Simulation summary

Cu5F8 in C2/m
functional: r²SCAN+U
magnetic moment per atom: 0.0 Bohr magnetons per atom